{"compound": "clean W(110)", "system": "surface W atom (bonded to 10 W, and to Cl and Ta of the adsorbate; 0.1 Å above the adsorbate-free surface's top heavy atom; one of 3 alike) beside reacted TaCl5 (split into Cl4Ta (on W) and Cl (on W)), coverage 0.88 × 10¹⁴ cm⁻²", "method": "RPBE ΔSCF on r2SCAN+rVV10 geometries", "remark": "its lab check passed, but had no case like this; other products may be lower", "W 4f7/2 core-electron binding energy (CEBE) from EF on a scale anchored to one measured line [eV]": 31.37, "W 4f7/2 relative binding energy (substrate line set to zero) [eV]": -0.02}